[r²SCAN+rVV10] otherwise H-covered Si(110), band of the rock of GeH3 bonded to Ge (2 modes per cell) at the reacting site before the step GeH3* → GeH* + H2(g) (at two bonded surface atoms (Ge-GeH3 and Ge-H)), 1.3 nm² cell: intensity-weighted band centre (harmonic) = 467 cm-1, ω_harm (D in place of H) = 341 cm-1
[rev-vdW-DF2] otherwise H-covered Ge(110), band of the rock of PH2 bonded to Ge (one mode per cell) at the reacting site after the step PH3(g) → PH2* + H* (at two bonded surface atoms (bare Ge and bare Ge)), 1.4 nm² cell (remark: the product may have lower forms): ω_harm = 642 cm-1